{"compound": "Cd₂ZnS₂Te", "space_group": "#156", "system": "under uniaxial strain of +1.5% in the [11̄00] direction, other dimensions fixed", "method": "DFT-r2SCAN", "ΔE vs. the undeformed cell [meV/atom]": 1.170, "uniaxial stress (tension positive) [GPa]": 1.120}
{"compound": "cesium uranate", "space_group": "#139", "system": "(001) biaxial strain, ε = +2.25%", "method": "optB88-vdW", "ΔE vs. the undeformed cell [meV/atom]": 9.018, "average in-plane stress (σ_xx + σ_yy)/2 (tensile > 0) [GPa]": 3.121}
{"compound": "MnPt₇", "space_group": "#65", "system": "(001)-plane biaxial strain: +1.5%, cell clamped out of plane", "method": "SevenNet-l3i5 (machine-learned potential)", "ΔE vs. the undeformed cell [meV/atom]": 10.27, "average in-plane stress (σ_xx + σ_yy)/2 (tensile > 0) [GPa]": 6.842}
{"compound": "L12 TiCo3", "space_group": "Pm-3m", "system": "+3% biaxial strain in the (110) plane", "method": "MEAM (force field)", "ΔE vs. the undeformed cell [meV/atom]": 22.08, "average in-plane stress (σ_xx + σ_yy)/2 (tensile > 0) [GPa]": 9.711}